compound, symmetry, case, method, isotropic hyperfine parameter A_iso of ¹⁴N [MHz], ¹⁴N anisotropic hyperfine constant b (A∥ = a + 2b) [MHz], ¹⁴N quadrupole coupling constant e²qQ/h [MHz], quadrupole asymmetry parameter, Voronoi atomic spin population ρ [electrons], p-orbital spin population in the atom's PAW sphere [electrons]
wurtzite AlN, P63mc, "Tc on Al's site, charge +2, spin 1, about C3v symmetry, nucleus: N with 1 Tc at 1.94 Å and 3 Al at 1.96 Å, 1.94 Å from the atom with the most spin", HSE, -0.95, -1.87, 1.50, 0.00, 0.105, 0.055